Computed values

compound  space group  functional  elastic stiffness coefficient c44 [GPa]  ν_VRH  speed of sound (longitudinal, polycrystalline) [km s⁻¹]  polycrystalline transverse sound velocity [km s⁻¹]  Debye temperature from elastic constants [K]
BaPt₄Si₄  I4/m  MACE-MPA-0 (machine-learned potential)  50.01  0.315  4.630  2.408  301.0